DFT results

Crystal	Symmetry	Functional	Onset of direct absorption at 1 per μm [eV]	Calculated onset above band gap [eV]	Onset of direct absorption at 10 per μm [eV]	Direct absorption at 589 nm [per μm]	Efficiency of an ideal solar cell 0.5 μm thick by direct absorption [%]
BaLaO2I	P21/m	r2SCAN+rVV10 shifted to the HSE06 gap	5.08	0.23	5.62	0.00	0.0
KOCN (potassium cyanate)	#46	r2SCAN shifted to the HSE06 gap	7.15	0.79	8.01	0.00	0.0
C13H11N3O	#2	r2SCAN+rVV10 shifted to the HSE06 gap	3.69	0.12	3.71	0.00	0.6
Ac2MgSnO6	#14	r2SCAN shifted to the HSE06 gap	5.66	0.28	6.22	0.00	0.0
ordered Mg0.75Cd0.25O	#65	r2SCAN shifted to the HSE06 gap	4.61	0.62	5.14	0.00	0.0
CsNaPaBr6	P-31c	r2SCAN+rVV10 shifted to the HSE06 gap	4.77	1.38	5.91	0.00	0.1
C12H18N4NiO3	#2	r2SCAN+rVV10 shifted to the HSE06 gap	3.29	0.06	3.49	0.00	2.3
KCaMoF6	#163	r2SCAN+U shifted to the HSE06 gap	7.08	2.51	8.42	0.00	0.0
Ca2CrF8	#2	r2SCAN+U shifted to the HSE06 gap	3.16	0.01	5.09	0.00	1.5
KLi2RhF6	C2/c	r2SCAN shifted to the HSE06 gap	4.69	0.14	7.74	0.00	0.0
C15H15NO3	P21	r2SCAN+rVV10 shifted to the HSE06 gap	5.14	0.03	5.80	0.00	0.0
Tl2CdF8	#12	r2SCAN shifted to the HSE06 gap	4.25	0.66	5.06	0.00	0.1